Simulation summary

Task: estimate the HSE result for P on the Ga site (P_Ga) in cubic GaP (charge -1, spin 1/2, about C3v symmetry, nucleus: Ga with 4 P at 2.35 to 2.37 Å, 3.99 Å from the atom with the most spin, mean of 6 alike).
Answer: net spin on the atom (in its Voronoi cell) 0.008 electrons, net s spin on the atom (in its PAW sphere) -0.001 electrons, net p spin on the atom (in its PAW sphere) -0.002 electrons and net d spin on the atom (in its PAW sphere) 0.005 electrons

Q: What does LAK on r2SCAN geometries give for a metal with a share of the trapped electrons at an O vacancy holding one H (charge -1; with two electrons trapped on metals) in amorphous In-Ga-Zn oxide (In:Ga:Zn = 4:2:3) (remark: such values missed their lab check, which had only other elements; a learned potential made the glass; most sites may ionize in a larger cell; some sites include a lasting rearrangement of the glass; most sites are probably less stable than at charge +1)?
A: The size of the quadrupole coupling C_Q of ¹¹⁵In (mean over 27 sites where that is In) is 256 MHz, the size of the quadrupole coupling C_Q of ¹¹⁵In (lowest of 27 sites where that is In) is 138 MHz, the size of the quadrupole coupling C_Q of ¹¹⁵In (highest of 27 sites where that is In) is 465 MHz, the scatter (1σ) of the size of the quadrupole coupling C_Q of ¹¹⁵In (over 27 sites where that is In) is 73 MHz and the size of the quadrupole coupling C_Q of ¹¹⁵In (mean over the 9 sites where it's bonded to 3 O) is 284 MHz.